## CsPb5ScO12 (C2/m)
r2SCAN+rVV10 results
bulk modulus B: 83 GPa

## La7Cu8RhO16 (P2/m)
r2SCANh results
theoretical band-gap energy: 2.81 eV

## TiGa2Ge (I4/mmm)
r²SCAN results
calculated density: 6.93 g/cm³
energy relative to the most stable decomposition products: 95 meV per atom
cohesion energy: 3.84 eV/atom
DOS at EF: 0.54 per eV per atom

## Pt2Si3 (P21/c)
r²SCAN results
calculated density: 9.85 g/cm³
energy relative to the most stable decomposition products: 4 meV per atom
cohesion energy: 5.62 eV/atom
DOS at EF: 0.21 per eV per atom

## Hf2V3N5 (C2/m)
r²SCAN results
maximum local magnetic moment: 1.77 μB
saturation magnetic polarisation Js: 0.00 T

## V7Si16 (F222)
r²SCAN results
area-averaged γ of the equilibrium crystal shape (ECS): 1.21 J m⁻²
relative area of the most exposed facet family in the Wulff construction: 55 %
flatness of the equilibrium crystal shape: 2.67
elongation of the equilibrium crystal shape: 1.02
sphericity (Wulff construction): 0.78
formation energy of a 5 nm nanoparticle: -0.203 eV/atom

## Sc6SeO12 (R-3)
r²SCAN results
E_form: -3.20 eV/atom

## WMo3N4 (P63mc), no spin
r²SCAN results
calculated density: 10.89 g/cm³
cohesion energy: 5.96 eV/atom
DOS at EF: 0.313 per eV per atom